{"compound": "MoSnSi", "space_group": "No. 153", "system": "(0001) face, 7.0 Å thick film", "method": "GGA-PBEsol", "surface energy [J m-2]": 1.50}
{"compound": "CdHg2STe2", "space_group": "No. 156", "system": "(11-20) face, 9.1 Å thick film", "method": "PET-MAD-S 1.6 (machine-learned potential)", "surface energy [J m-2]": 0.18}
{"compound": "CoCu3", "space_group": "No. 15", "system": "(001) face, 3.5 Å thick film", "method": "MACE-MPA-0 (machine-learned potential)", "surface energy [J m-2]": 1.61}
{"compound": "fcc lanthanum trihydride", "system": "(110) face, 11.8 Å thick film", "method": "LDA", "remark": "doubtful: it includes the strain energy of another functional's geometry", "surface energy [J m-2]": 0.96}
{"compound": "MgCdZn2O4", "space_group": "No. 38", "system": "(010) face, 4.0 Å thick film", "method": "PBE+D3(BJ)", "remark": "doubtful: it includes the strain energy of another functional's geometry", "surface energy [J m-2]": 2.86}
{"compound": "L12 TiCo3", "system": "(111) face, 10.2 Å thick film", "method": "GGA-PBEsol", "surface energy [J m-2]": 2.65}
{"compound": "La2GaAlO6", "space_group": "R-3", "system": "(11-20) surface, 5.4 Å film", "method": "LDA", "surface energy [J m-2]": 1.33}
{"compound": "B2 HfRu", "space_group": "Pm-3m", "system": "(110) surface, 11.4 Å film", "method": "GGA-PBE", "remark": "doubtful: it includes the strain energy of another functional's geometry", "surface energy [J m-2]": 2.35}
{"compound": "rocksalt zirconium nitride", "space_group": "No. 225", "system": "(001) face, 13.8 Å thick film", "method": "MACE-MPA-0 (machine-learned potential)", "surface energy [J m-2]": 1.40}
{"compound": "TaW", "space_group": "Cmmm", "system": "(010) surface, 9.3 Å film", "method": "vdW-DF-cx", "remark": "doubtful: it includes the strain energy of another functional's geometry", "surface energy [J m-2]": 3.29}
{"compound": "Hf2N2Se", "space_group": "No. 164", "system": "(10-11) face, 8.4 Å thick film", "method": "vdW-DF", "remark": "doubtful: it includes the strain energy of another functional's geometry", "surface energy [J m-2]": 2.05}
{"compound": "MoP (molybdenum phosphide)", "space_group": "No. 194", "system": "(10-10) face, 8.3 Å thick film", "method": "PW91", "remark": "doubtful: it includes the strain energy of another functional's geometry", "surface energy [J m-2]": 1.45}
{"compound": "B2 ScAg", "space_group": "No. 221", "system": "(110) face, 7.2 Å thick film", "method": "GGA-PBEsol", "surface energy [J m-2]": 1.32}
{"compound": "InSc2N3", "space_group": "No. 164", "system": "(10-10) face, 11.2 Å thick film", "method": "LDA", "remark": "doubtful: it includes the strain energy of another functional's geometry", "surface energy [J m-2]": 2.98}
{"compound": "ZrSiSe (zirconium silicon selenide)", "space_group": "No. 129", "system": "(101) face, 13.2 Å thick film", "method": "LDA", "remark": "doubtful: it includes the strain energy of another functional's geometry", "surface energy [J m-2]": 1.74}
{"compound": "CaF2 (calcium fluoride)", "space_group": "No. 225", "system": "(111) face, 9.4 Å thick film", "method": "r²SCAN", "surface energy [J m-2]": 0.49, "experimental value": "surface energy = 0.45 J/m² (single crystal, (111) face, low temperature, cleavage)"}
{"compound": "MnP-type chromium arsenide", "system": "(100) face, 5.6 Å thick film", "method": "GGA-PBEsol", "remark": "doubtful: the cells may differ in a second way, such as a distortion that only some of them made, so their differences needn't come from the stated change", "surface energy [J m-2]": 1.86}
{"compound": "Ge2Sc2Se2Te3", "space_group": "No. 8", "system": "(010) face, 5.7 Å thick film", "method": "PET-MAD-S 1.6 (machine-learned potential)", "surface energy [J m-2]": 0.17}
{"compound": "ZrNb2", "space_group": "No. 69", "system": "(010) face, 19.7 Å thick film", "method": "PW91", "remark": "doubtful: it includes the strain energy of another functional's geometry", "surface energy [J m-2]": 1.68}
{"compound": "hcp Au", "space_group": "P63/mmc", "system": "(10-10) surface, 10.1 Å film", "method": "GGA-PBE", "surface energy [J m-2]": 0.68, "experimental value": "Au (Fm-3m): mean surface energy = 1.35 J/m² (solid-vapor interface)"}
{"compound": "CdSnP2 (cadmium tin phosphide)", "space_group": "No. 156", "system": "(11-20) face, 8.3 Å thick film", "method": "PET-OMat-S (machine-learned potential)", "surface energy [J m-2]": 0.40}
{"compound": "Li2SiO3 (lithium metasilicate)", "space_group": "No. 36", "system": "(110) face, 9.3 Å thick film", "method": "PET-MAD-S 1.6 (machine-learned potential)", "surface energy [J m-2]": 1.10}
{"compound": "GaAlPSb", "space_group": "No. 160", "system": "(11-20) face, 4.1 Å thick film", "method": "LDA", "remark": "doubtful: it includes the strain energy of another functional's geometry", "surface energy [J m-2]": 0.65}
{"compound": "Th2Cu", "space_group": "I4/mcm", "system": "(101) surface, 6.7 Å film", "method": "r²SCAN", "surface energy [J m-2]": 1.29}
{"compound": "ZrTiSi2", "space_group": "No. 31", "system": "(100) face, 3.7 Å thick film", "method": "GGA-PBEsol", "remark": "doubtful: it includes the strain energy of another functional's geometry", "surface energy [J m-2]": 2.13}
{"compound": "rocksalt tantalum carbide", "system": "(110) face, 7.9 Å thick film", "method": "LDA", "remark": "doubtful: it includes the strain energy of another functional's geometry", "surface energy [J m-2]": 3.82, "experimental value": "TaC (phase not stated): mean surface energy = 1.29 J/m² (1373 K)"}
{"compound": "YSc4N5", "space_group": "No. 71", "system": "(010) face, 4.6 Å thick film", "method": "revTPSS", "remark": "doubtful: it includes the strain energy of another functional's geometry", "surface energy [J m-2]": 1.23}
{"compound": "In3PAs2", "space_group": "No. 20", "system": "(110) face, 5.7 Å thick film", "method": "SevenNet-0 (machine-learned potential)", "surface energy [J m-2]": 0.53}
{"compound": "Cd2SeTe", "space_group": "R3m", "system": "(11-20) surface, 6.8 Å film", "method": "optB88-vdW", "remark": "doubtful: it includes the strain energy of another functional's geometry", "surface energy [J m-2]": 0.42}
{"compound": "WGeSi", "space_group": "No. 63", "system": "(001) face, 4.6 Å thick film", "method": "GGA-PBE", "surface energy [J m-2]": 1.79}
{"compound": "Ge3C", "space_group": "No. 187", "system": "(11-20) face, 3.6 Å thick film", "method": "PET-OMat-S (machine-learned potential)", "surface energy [J m-2]": 0.19}
{"compound": "LaCo2B2", "space_group": "No. 139", "system": "(100) face, 3.6 Å thick film", "method": "GGA-PBEsol", "surface energy [J m-2]": 2.43}